DFT results

Q: What does PET-OMat corrected by r²SCAN, by heating in classical dynamics give for AlCrF$_{6}$ (space group Fm$\bar{3}$m)?
A: The onset temperature of the first change in average crystal symmetry in MD heating runs using a DFT-corrected machine-learning potential is 75 K.

Task: estimate the PET-OMat corrected by r²SCAN, by heating in classical dynamics result for cubic manganese hexafluorozirconate.
Answer: onset temperature of the first change in average crystal symmetry in MD heating runs using a DFT-corrected machine-learning potential 75 K